Calculated properties

| crystal | case | method | remark | result |
|---|---|---|---|---|
| gaseous CoF2 | name: cobalt difluoride | ωB97X-D3(BJ) | - | Hirshfeld charge on Co 0.65 e; Hirshfeld (stockholder) charge of each F atom -0.33 e; spin population (Hirshfeld) of the cobalt atom 2.77; Hirshfeld spin on each F 0.12 |
| gaseous CoCp(CO)2⁻ | doublet, anion of: dicarbonyl(cyclopentadienyl)cobalt | ωB97X-D3(BJ) | - | Hirshfeld charge on Co -0.05 e; Hirshfeld charge of the cyclopentadienyl ligand -0.46 e; Hirshfeld fragment charge of each CO ligand -0.24 e; spin population (Hirshfeld) of the cobalt atom 1.21; Cp spin population (Hirshfeld) 0.15; Hirshfeld spin population per carbonyl ligand -0.18 |
| gaseous Co(SiCl3)(CO)2⁻ | doublet, anion of: dicarbonyl(trichlorosilyl)cobalt | ωB97X-D3(BJ) | - | Hirshfeld charge on Co -0.09 e; Hirshfeld charge on the trichlorosilyl ligand -0.59 e; Hirshfeld fragment charge of each CO ligand -0.16 e; spin population (Hirshfeld) of the cobalt atom 1.20; Hirshfeld spin population on the trichlorosilyl ligand -0.01; Hirshfeld spin population per carbonyl ligand -0.10 |
| gaseous CoHF2⁺ | quartet, rearranged, cation of: difluorohydridocobalt | ωB97X-D3(BJ) | - | Hirshfeld charge on Co 0.92 e; Hirshfeld charge on H 0.33 e; least positive Hirshfeld partial charge among the fluorine atoms -0.21 e; maximum Hirshfeld partial charge among the F atoms -0.04 e; spin population (Hirshfeld) of the cobalt atom 2.77; spin population (Hirshfeld) of the hydrogen atom 0.00 |
| gaseous Co(CO)(NO)(NCMe) | name: (acetonitrile)(carbonyl)(nitrosyl)cobalt | ωB97X-D3(BJ) | - | Hirshfeld charge on Co 0.09 e; CO ligand charge (Hirshfeld) -0.07 e; Hirshfeld charge on the nitrosyl ligand -0.25 e; Hirshfeld charge on the acetonitrile ligand 0.23 e |
| gaseous CoCl2(OH2)⁻ | triplet, in loosely held pieces, anion of: aquadichlorocobalt | ωB97X-D3(BJ) | - | Hirshfeld charge on Co -0.07 e; Hirshfeld (stockholder) charge of each Cl atom -0.42 e; spin population (Hirshfeld) of the cobalt atom 1.93; Hirshfeld spin on each Cl 0.04 |
| gaseous Co(EtCp)2⁻ | triplet, anion of: bis(ethylcyclopentadienyl)cobalt | ωB97X-D3(BJ) | - | Hirshfeld charge on Co 0.09 e; Hirshfeld charge on each ethylcyclopentadienyl ligand -0.55 e; spin population (Hirshfeld) of the cobalt atom 1.78; Hirshfeld spin population on each ethylcyclopentadienyl ligand 0.11 |
| gaseous CoCp(C2H4) | name: (cyclopentadienyl)(ethylene)cobalt | ωB97X-D3(BJ) | - | Hirshfeld charge on Co 0.20 e; Hirshfeld charge of the cyclopentadienyl ligand -0.16 e; net charge on the bound ethylene molecule from Hirshfeld population analysis -0.04 e; spin population (Hirshfeld) of the cobalt atom 1.96; Cp spin population (Hirshfeld) 0.13; Hirshfeld spin population on the ethylene ligand -0.09 |
| gaseous Co(SiH3)(CO)4⁻ | doublet, anion of: tetracarbonyl(silyl)cobalt | ωB97X-D3(BJ) | - | Hirshfeld charge on Co -0.16 e; net charge on the silyl ligand from Hirshfeld analysis -0.23 e; min. signed Hirshfeld charge on one CO ligand -0.21 e; highest q_Hirshfeld among the carbonyl ligands -0.12 e; spin population (Hirshfeld) of the cobalt atom 0.45; Hirshfeld spin population on the SiH₃ ligand 0.04 |
| gaseous Co(CO)2(NO)(CNMe)⁺ | doublet, cation of: dicarbonyl(methyl isocyanide)(nitrosyl)cobalt | ωB97X-D3(BJ) | - | Hirshfeld charge on Co 0.17 e; Hirshfeld fragment charge of each CO ligand 0.17 e; Hirshfeld charge on the nitrosyl ligand 0.16 e; Hirshfeld charge on the methyl isocyanide ligand 0.33 e; spin population (Hirshfeld) of the cobalt atom 1.72; lowest spin population on any one carbonyl ligand from Hirshfeld analysis 0.01 |
| gaseous Co(CO)(NO)(PH3)⁻ | doublet, anion of: carbonyl(nitrosyl)(phosphine)cobalt | ωB97X-D3(BJ) | - | Hirshfeld charge on Co -0.21 e; CO ligand charge (Hirshfeld) -0.34 e; Hirshfeld charge on the nitrosyl ligand -0.42 e; q_Hirshfeld(PH3) -0.04 e; spin population (Hirshfeld) of the cobalt atom -0.76; Hirshfeld spin on the bound CO 0.32 |
| gaseous Co(O2CH)2⁻ | triplet, rearranged, anion of: bis(formato)cobalt | ωB97X-D3(BJ) | - | Hirshfeld charge on Co 0.13 e; spin population (Hirshfeld) of the cobalt atom 1.95 |
| gaseous Co(allyl)(CO)2⁻ | doublet, anion of: (allyl)dicarbonylcobalt | ωB97X-D3(BJ) | - | Hirshfeld charge on Co -0.07 e; net Hirshfeld charge on the allyl ligand -0.46 e; min. signed Hirshfeld charge on one CO ligand -0.25 e; highest q_Hirshfeld among the carbonyl ligands -0.22 e; spin population (Hirshfeld) of the cobalt atom 0.99; Hirshfeld spin population on the allyl ligand 0.01 |
| gaseous Co(allyl)(CO)2⁺ | doublet, cation of: (allyl)dicarbonylcobalt | ωB97X-D3(BJ) | - | Hirshfeld charge on Co 0.26 e; net Hirshfeld charge on the allyl ligand 0.34 e; Hirshfeld fragment charge of each CO ligand 0.20 e; spin population (Hirshfeld) of the cobalt atom 1.16; Hirshfeld spin population on the allyl ligand -0.13; Hirshfeld spin population per carbonyl ligand -0.01 |
| gaseous Co(CO)2(NO)(NCMe)⁻ | doublet, anion of: (acetonitrile)dicarbonyl(nitrosyl)cobalt | ωB97X-D3(BJ) | the ion is at best metastable | Hirshfeld charge on Co -0.10 e; Hirshfeld fragment charge of each CO ligand -0.27 e; Hirshfeld charge on the nitrosyl ligand -0.43 e; Hirshfeld charge on the acetonitrile ligand 0.07 e; spin population (Hirshfeld) of the cobalt atom -0.84; Hirshfeld spin population per carbonyl ligand 0.17 |
| gaseous CoF(NH2)⁻ | triplet, anion of: amidofluorocobalt | ωB97X-D3(BJ) | - | Hirshfeld charge on Co -0.14 e; Hirshfeld charge on F -0.45 e; Hirshfeld fragment charge of the amide (NH2) ligand -0.41 e; spin population (Hirshfeld) of the cobalt atom 1.93; spin population (Hirshfeld) of the fluorine atom 0.04; Hirshfeld spin on NH2 0.03 |
| gaseous Co(CO)(NO)(OH2)⁺ | doublet, cation of: aqua(carbonyl)(nitrosyl)cobalt | ωB97X-D3(BJ) | - | Hirshfeld charge on Co 0.37 e; CO ligand charge (Hirshfeld) 0.19 e; Hirshfeld charge on the nitrosyl ligand 0.15 e; Hirshfeld charge on the aqua ligand 0.29 e; spin population (Hirshfeld) of the cobalt atom 1.85; Hirshfeld spin on the bound CO 0.00 |
| gaseous CoCl(NH2)⁻ | triplet, anion of: amidochlorocobalt | ωB97X-D3(BJ) | - | Hirshfeld charge on Co -0.12 e; Hirshfeld charge on Cl -0.48 e; Hirshfeld fragment charge of the amide (NH2) ligand -0.40 e; spin population (Hirshfeld) of the cobalt atom 1.93; spin population (Hirshfeld) of the chlorine atom 0.03; Hirshfeld spin on NH2 0.04 |
| gaseous Co(NO)⁻ | doublet, anion of: nitrosylcobalt | ωB97X-D3(BJ) | - | Hirshfeld charge on Co -0.50 e; Hirshfeld charge on the nitrosyl ligand -0.50 e; spin population (Hirshfeld) of the cobalt atom 2.61; Hirshfeld spin population on the nitrosyl ligand -1.61 |
| gaseous CoOBr⁺ | quartet, rearranged, cation of: bromooxocobalt | ωB97X-D3(BJ) | - | Hirshfeld charge on Co 0.88 e; Hirshfeld charge on O -0.20 e; Hirshfeld charge on Br 0.33 e; spin population (Hirshfeld) of the cobalt atom 2.55; spin population (Hirshfeld) of the oxygen atom 0.28; spin population (Hirshfeld) of the bromine atom 0.17 |
| gaseous CoCl2(OH)⁺ | quartet, rearranged, cation of: dichloro(hydroxo)cobalt | ωB97X-D3(BJ) | - | Hirshfeld charge on Co 0.71 e; least positive Hirshfeld partial charge among the chlorine atoms -0.09 e; maximum Hirshfeld partial charge among the Cl atoms 0.23 e; spin population (Hirshfeld) of the cobalt atom 2.75; lowest Hirshfeld atomic spin density among the Cl atoms 0.01; maximum Hirshfeld atomic spin population for Cl 0.21 |
| gaseous Co(OMe)⁻ | quartet, anion of: methoxocobalt | ωB97X-D3(BJ) | - | Hirshfeld charge on Co -0.49 e; net Hirshfeld charge on the methoxide ligand -0.51 e; spin population (Hirshfeld) of the cobalt atom 2.89; Hirshfeld spin population of the methoxide ligand 0.11 |
| gaseous Co(EtCp)H | name: (ethylcyclopentadienyl)hydridocobalt | ωB97X-D3(BJ) | - | Hirshfeld charge on Co 0.25 e; Hirshfeld fragment charge q(EtCp) -0.07 e; net Hirshfeld charge on the single-atom hydrogen ligand of the central cobalt -0.18 e; spin population (Hirshfeld) of the cobalt atom 2.71; Hirshfeld spin population on the ethylcyclopentadienyl ligand 0.27; Hirshfeld spin population on the terminal H atom bonded to the central Co 0.02 |
| gaseous Co(SiH3)(CO)4 | name: tetracarbonyl(silyl)cobalt | ωB97X-D3(BJ) | - | Hirshfeld charge on Co -0.09 e; net charge on the silyl ligand from Hirshfeld analysis -0.02 e; min. signed Hirshfeld charge on one CO ligand 0.02 e; highest q_Hirshfeld among the carbonyl ligands 0.05 e |